Computed values

crystal & system & functional & remark & shortest distance from the molecule's H to the surface's Ru [Å] & height of the precursor's Ru above the undisturbed layer's top heavy atom [Å] & net Bader charge of the adsorbed molecule [e] \\
\hline
bare ruthenium(0001) & bis(cyclopentadienyl)ruthenium adsorbed on a full inhibitor layer of trimethoxy(propyl)silane (bound by Si(nPr)(OMe)3 → SiC6H15O3* + ½ H2; 1.9 per nm²), less one molecule per cell,, in-plane cell area 1.57 nm² & r²SCAN+rVV10 & it binds more strongly between the inhibitors & 2.97 & -0.6 & -0.09 \\